Computed values

Compound	Symmetry	System	Theory	Remark	Result
gas-phase oxidative addition Rh(MeCp) + CH3CH2I → Rh(C2H5)(MeCp)I	-	-	PW6B95-D3(BJ)//ωB97X-D3(BJ)	the same calculation in ωB97M-V missed its lab check on transition metals' reaction enthalpies	enthalpy of reaction at 298 K -260.1 kJ mol⁻¹
Al/Mo co-doped orthorhombic Pbcn Hf0.5Zr0.5O2 with 12.5% Al and 6.25% Mo on the cation sites	-	stress-free, one quasi-random Hf13Zr13Al4Mo2O64 cell	PBEsol	not checked against measurements	energy difference from the polar Pca2_1 phase, E − E(Pca2_1) 3.7 meV per formula unit
hydroxyl-covered monoclinic ZrO2(-111) with a bridging OH density of 4.5 × 10¹⁴ cm⁻²	-	surface Zr atom (bonded to 6 O, and to O of the adsorbate; 1.6 Å below the adsorbate-free surface's top heavy atom) beside intact adsorbed butanal, coverage 0.75 per nm²	PBEsol ΔSCF on r2SCAN+rVV10 geometries	its lab check passed, but had no case like this; a bond of the surface opens; less sure for a transition metal in a compound	ΔBE(Zr 3d5/2) vs. the substrate peak -0.07 eV
amorphous Ga2O3	-	one Ar atom, at one cell's lowest site, centred 2.26 Å from the nearest atom of the undisturbed glass, closest contact Ar to O 2.68 Å	r2SCAN+rVV10	not checked against measurements; a learned potential made the glass; bonds of the glass change	ΔE_sol (free gas → dissolved state, negative if exothermic) 0.95 eV; zero-point energy correction to the solution energy 0.03 eV
amorphous Zr2Al2O7	-	one N2 molecule, at one cell's bottleneck, in a ring of 1 Al, 3 Zr and 4 O atoms, centred 1.84 Å from the nearest atom of the undisturbed glass, closest contact N to O 2.18 Å, at the transition state	r2SCAN+rVV10	a learned potential made the glass; bonds of the glass change; for the intact gas, which may also react with the glass; the gas is partly an ion, which semilocal DFT favours; the barrier is only a lower bound for its path; a lower path may be missing	rigid-host harmonic ω_max of the guest 2240 1/cm; 2nd highest harmonic normal-mode frequency of the gas species with the glass network fixed 530 1/cm; 3rd highest guest harmonic frequency in the frozen-host approximation 430 1/cm; harmonic wavenumber ν̃ of the 4th highest guest mode in a rigid glass matrix 370 1/cm; harmonic wavenumber ν̃ of the 5th highest guest mode in a rigid glass matrix 280 1/cm
germanium (Ge)	-	C_Ge-H_i, at the measured lattice, charge 0, spin 1/2, about C3v symmetry, nucleus: Ge with 4 Ge at 2.43 to 2.45 Å, 3.78 Å from the atom with the most spin, mean of 3 alike	r2SCAN on HSE06 geometries	the isotropic part lacks core polarization	isotropic ⁷³Ge hyperfine constant -17.1 MHz; uniaxial part (A∥ − A_iso)/2 of the Ge-73 hyperfine tensor -1.76 MHz
Y,F-codoped polar orthorhombic Hf0.5Zr0.5O2 (Pca2₁) with Y on 12.5% of cation sites and F on 6.25% of anion sites	-	stress-free, one quasi-random Hf14Zr14Y4O60F4 cell, single domain, axis 1 the long one and 3 along the polarization as counted from fluorite	LDA	not checked against measurements	C11 380 GPa; C22 384 GPa; C33 375 GPa; C23 137 GPa; C13 128 GPa; C12 159 GPa
O3 adsorbed on Ru(0001) precovered with 2,3-dimethylbutadiene at 1.3 molecules per nm²	-	1.59 nm² cell, dmbd: 2,3-dimethylbutadiene	rev-vdW-DF2	includes a transfer of charge that depends on the cell, and is probably overstated; an adsorbed state may be short-lived; only a state on top of the layer, and a chemisorbed one may have been missed; it may split as it lands	r(O–O) within the adsorbate 1.32 Å
hexagonal tantalum nitride (TaN)	P-62m, #189	Ti diffusing by the vacancy mechanism, on Ta's site, paired with a vacancy of Ta, rich limits set by the pure elements or spontaneous vacancies, ignoring other compounds	PBEsol on r2SCAN geometries	the same calculation in r2SCAN missed its lab check; may not be converged with the cell's size; diffusion in real samples may be far faster	Ea for diffusion, equilibrium cv, Ta-rich 7.06 eV; Ea for diffusion, equilibrium cv, N-rich 4.37 eV
hexagonal molybdenum phosphide (MoP)	P-6m2, #187	Zn diffusing by the vacancy mechanism, on P's site, paired with a vacancy of P	r2SCAN	this method missed its lab check	diffusion activation energy at constant vacancy concentration 1.96 eV
cubic rhodium (Rh)	Fm-3m, #225	Ti_Rh-N_i pair, 108-site supercell, 2.03 Å apart, sharing 4 host neighbours, N beside 5 Rh	r2SCAN	-	minimum N-Rh distance 1.99 Å
MgO	Fm-3m	Ti on Mg's site, charge 0, spin 1, about C2h symmetry	PBEsol on HSE06 geometries	-	net unpaired spin on all magnesium atoms combined 0.10 electrons; net unpaired spin on all oxygen atoms combined 0.30 electrons; net unpaired spin on all titanium atoms combined 1.60 electrons
β-Si3N4(0001) functionalized with NH2 at 6.0/nm² and NH at 6.0/nm²	-	those unreacted N-H bonds that were held in place (22 per cell) around the step N-MoCl4* + NH3 → N-MoCl3(NH2)* + HCl (earlier: MoCl5 binds at N-H and loses Cl as HCl; one surface proton had also moved), 1.5 nm² cell	finite-field PBEsol	not checked against measurements; the product may have lower forms; each bond is taken as a local mode	integrated molar absorption coefficient summed over their IR stretching bands (after the step, field normal to the surface) 235 km/mol
homogeneous gas reaction in which WOF4 and Ga(CH3)3 swap ligands to yield WO(CH3)F3 and Ga(CH3)2F	-	-	ωB97X-D3(BJ)	-	W-C bond length in the first product (bond formed by the reaction) 2.11 Å; Mayer bond order of the new W-C bond in the first product 1.05; Hirshfeld stockholder charge on the first product's tungsten atom 0.92 e; newly formed Ga–F bond distance in product 2 1.78 Å; MBO(Ga–F) for the new bond in the second product 0.93; charge on the gallium centre in the second product by Hirshfeld partitioning 0.59 e
Hf0.75Zr0.25O2:Gd (Pca2₁, 6.25% cation-site substitution, 1.56% of O sites vacant for charge balance)	-	stress-free, one quasi-random Hf23Zr7Gd2O63 cell	HSE06	not checked against measurements	VRH bulk modulus 208 GPa; Hill-averaged shear modulus 105 GPa
partially F-terminated AlN(0001) (three F to every four top Al atoms)	-	Si atom (bonded to 3 C and Cl) of intact adsorbed SiMe3Cl, coverage 1.00 per nm²	PBEsol ΔSCF on r2SCAN+rVV10 geometries	its lab check passed, but had no case like this; the slab has an unscreened polarization field; the slab's own field lowers the top's lines by roughly 0.55 eV against the substrate's; at best metastable, as a reacted form is lower; a bond of the surface opens	EB(Si 2p3/2) (adsorbate-free surface E_vac = 0, calibrated to one experimental line) 107.93 eV